At the r2SCAN level, InSe (I4/mmm, tetragonal) ((001) plane strained biaxially by +0.5%) shows a lattice parameter a of 4.194 Å, a cell length c of 11.48 Å, a ρ of 6.372 g/cm^3, a mean NN distance of 2.642 Å, a shortest bond length from Se to its first coordination sphere of 2.642 Å and a distance from Se to its farthest first-shell neighbor of 3.370 Å. As measured, unstrained InSe (rhombohedral, R3m) has a density of 5.53 g/cm³.

According to HSE06, NaLiSc2S4 (P3m1, trigonal) (under an applied pressure of 16 GPa) has a lattice parameter a of 3.504 Å, a cell length c of 23.99 Å, a ρ of 3.229 g/cm^3, a mean NN distance of 2.491 Å, a shortest bond length from Sc to its first coordination sphere of 2.480 Å and a distance from Sc to its farthest first-shell neighbor of 2.493 Å.

According to r²SCAN+rVV10, Sn2NiF6 (P-3, trigonal) (ferromagnetic) has a lattice parameter a of 5.802 Å, a cell length c of 4.272 Å, a ρ of 5.467 g/cm^3 and a mean NN distance of 2.079 Å.

At the r2SCAN level, Cd4ZnSeTe4 (R3m, rhombohedral) shows a lattice parameter a of 4.512 Å, a cell length c of 55.45 Å, a ρ of 5.628 g/cm^3 and a mean NN distance of 2.727 Å.

At the r2SCAN level, Ti3Fe4Ga (P4/mmm, tetragonal) ((001) plane strained biaxially by +4.5%) shows a lattice parameter a of 3.062 Å, a cell length c of 11.29 Å, a ρ of 6.849 g/cm^3, a mean NN distance of 2.573 Å, a shortest bond length from Ga to its first coordination sphere of 2.556 Å and a distance from Ga to its farthest first-shell neighbor of 3.062 Å.

According to PBEsol, Cs4CrGeBr12 (R-3m) (-1.5% uniaxial strain along [0001]) has a lattice parameter a of 7.503 Å, a cell length c of 36.12 Å, a ρ of 4.568 g/cm^3, a mean NN distance of 2.744 Å, a shortest bond length from Cr to its first coordination sphere of 2.454 Å and a distance from Cr to its farthest first-shell neighbor of 2.454 Å.

At the PBEsol level, Fe4Pd3Ni (I4/mmm, tetragonal) ((001) plane strained biaxially by +0.8%) shows a lattice parameter a of 3.729 Å, a cell length c of 14.62 Å, a ρ of 9.821 g/cm^3, a mean NN distance of 2.592 Å, a shortest bond length from Pd to its first coordination sphere of 2.577 Å and a distance from Pd to its farthest first-shell neighbor of 2.647 Å.

At the r2SCAN level, Ba2PtNi3 (R-3m, rhombohedral) (uniaxially strained by -1% along [0001]) shows a lattice parameter a of 5.471 Å, a cell length c of 12.98 Å, a ρ of 9.565 g/cm^3, a mean NN distance of 2.823 Å, a shortest bond length from Ba to its first coordination sphere of 3.112 Å and a distance from Ba to its farthest first-shell neighbor of 3.325 Å.

According to HSE06, Ag2CdSiS3Te (Cm, monoclinic) ((001) plane strained biaxially by +2.4%) has a lattice parameter a of 8.451 Å, a lattice constant b of 8.168 Å, a cell length c of 7.058 Å, a ρ of 4.842 g/cm^3, a mean NN distance of 2.353 Å and a shortest bond length from Te to its first coordination sphere of 2.523 Å.

According to HSE06, Pb2Sn6Se7S (Cm, monoclinic) has a lattice parameter a of 12.87 Å, a lattice constant b of 8.483 Å, a cell length c of 8.721 Å, a ρ of 6.399 g/cm^3, a mean NN distance of 2.711 Å and an angle between the a and c axes of the conventional cell of 111.1 deg.

At the r2SCAN level, Cu6BiSbSe8 (Amm2, orthorhombic) shows a lattice parameter a of 8.141 Å, a lattice constant b of 8.053 Å, a cell length c of 11.30 Å, a ρ of 6.024 g/cm^3, a mean NN distance of 2.425 Å and a shortest bond length from Sb to its first coordination sphere of 2.665 Å.

At the PBEsol level, MnPt7 (I4/mmm, tetragonal) (uniaxially strained by +1.5% along [110]) shows a lattice parameter a of 3.914 Å, a cell length c of 15.48 Å, a ρ of 19.89 g/cm^3, a mean NN distance of 2.721 Å, a shortest bond length from Mn to its first coordination sphere of 2.713 Å and a distance from Mn to its farthest first-shell neighbor of 2.792 Å.